We ran r²SCAN+rVV10 on FrRb2Ag3P2 (R-3m) and found that its volume per atom is 28.9 Å³/atom.
We ran r2SCAN on YRuSn (Pnma) and found that its volume per atom is 21.1 Å³/atom.
When Ca2Ir2Zn3Sn (Cm) is calculated with r2SCAN, the volume per atom is 20.0 Å³/atom.
We ran r2SCAN on Au₃PdF₉ (Cc, no. 9) and found that its volume per atom is 15.6 Å³/atom.
When Co₄Cu₃AgO₁₂ (Im3̄, no. 204) is calculated with r²SCAN+U, the volume per atom is 8.9 Å³/atom.
We ran r2SCAN on Ru₆CoV₅ (Cmmm, no. 65) and found that its volume per atom is 13.3 Å³/atom.
When Rb₂GeTeS₂ (C2/m, no. 12) is calculated with r²SCAN+rVV10, the volume per atom is 33.2 Å³/atom.
We ran r²SCAN+U on wadsleyite-type manganese orthogermanate and found that its volume per atom is 11.4 Å³/atom.